AgInSeS [I212121] | r2SCAN+rVV10 | electron density of states mass: 0.10 m_e | effective density of conduction states at 300 K: 8.3e+17 per cm³ | distance to the next conduction band: 2.16 eV | hole mass: 0.69 m_e | hole density of states mass: 0.80 m_e | effective density of valence states at 300 K: 1.8e+19 per cm³
CoSn4 [P4/mmm] | DFT-r2SCAN | electrons per atom (filled shells, Co 3d): 8.0 | band centre from the Fermi level (filled shells, Co 3d): -1.73 eV | electrons per atom (filled shells, Sn 5s): 1.5 | band centre from the Fermi level (filled shells, Sn 5s): -7.42 eV | electrons per atom (filled shells, Sn 5p): 2.6 | band centre from the Fermi level (filled shells, Sn 5p): -3.47 eV